Calculated properties

Formula & Symmetry & Theory & Result \\
\hline
tetragonal Ir$_{3}$Zr$_{2}$Mg & P4/mmm & DFT (r2SCAN) & number of 4d electrons per zirconium atom in filled states 3.0; occupied Zr 4d band centre relative to E$_{F}$ -3.55 eV; number of 5d electrons per iridium atom in filled states 8.1; occupied Ir 5d band centre relative to E$_{F}$ -3.23 eV \\
orthorhombic Br5 Cd1 K2 Na1 & Cmc21, no. 36 & r2SCAN+rVV10 & number of 3p electrons per potassium atom in filled states 6.0; VBM-referenced center of mass of the occupied K 3p partial DOS -11.85 eV; number of 4d electrons per cadmium atom in filled states 10; VBM-referenced center of mass of the occupied Cd 4d partial DOS -7.29 eV; number of 4p electrons per bromine atom in filled states 5.7; VBM-referenced center of mass of the occupied Br 4p partial DOS -1.14 eV \\